DFT results

compound; space group; case; method; result
SrMgCoH6; P4/nmm; -; r²SCAN, from the optical spectrum; plasma energy of the free electrons 1.97 eV
CdZnSb2; Pca21; -; Boltzmann equation in r²SCAN; "mean lattice thermal conductivity at 300 K by the Boltzmann equation in r2SCAN 1.43 W/(m K); lattice thermal conductivity in its worst direction at 300 K by the Boltzmann equation in r2SCAN 1.29 W/(m K); ratio of the best direction's lattice thermal conductivity to the worst's at 300 K by the Boltzmann equation in r2SCAN 1.18; mean width of the phonons, as a share of their frequency, at 300 K by the Boltzmann equation in r2SCAN 4.47 %; share of the lattice thermal conductivity that is tunnelling between modes at 300 K by the Boltzmann equation in r2SCAN 9.43 %"
MgRu2Ir3; P-62m; -; r²SCAN, intrinsic part, bands filled at 300 K; "spin Hall conductivity in r2SCAN with the spin along its own flow 32 ħ/e S/cm; spin Hall conductivity in r2SCAN 369 ħ/e S/cm"
CsHgAlTe3; C2/c; temperature: 300; Boltzmann equation in PET-MAD, on a structure that the potential relaxed and DFT didn't; "mean lattice thermal conductivity at 300 K by the Boltzmann equation in a learned potential 0.30 W/(m K); lattice thermal conductivity in its best direction at 300 K by the Boltzmann equation in a learned potential 0.43 W/(m K); lattice thermal conductivity in its worst direction at 300 K by the Boltzmann equation in a learned potential 0.23 W/(m K); ratio of the best direction's lattice thermal conductivity to the worst's at 300 K by the Boltzmann equation in a learned potential 1.90; mean lattice thermal conductivity with one isotope of each element at 300 K by the Boltzmann equation in a learned potential 0.30 W/(m K); mean width of the phonons, as a share of their frequency, at 300 K by the Boltzmann equation in a learned potential 3.90 %"
Fe8O9; P-1; -; r²SCAN+U; "free path beyond which half of the heat is carried at 300 K by the Boltzmann equation in r2SCAN+U 29.9 nm; share of the heat-carrying phonons' scattering that is by four-phonon collisions at 300 K by the Boltzmann equation in r2SCAN+U 4.9 %; share of the lattice thermal conductivity in r2SCAN+U at 300 K that is left in grains of 50 nm 64 %"
ScSbS3; Pnma; -; r²SCAN with the gap of HSE06, with independent particles; highest principal refractive index at 1310 nm 2.87
InGa2N3; Imm2; -; HSE06; calculated least direct gap 1.86 eV
V2WRe; Fm-3m; -; r2SCAN; "density 13.92 g/cm³; energy above competing phases 15 meV/atom; cohesive energy 6.51 eV/atom; states at Fermi level 0.43 per eV per atom"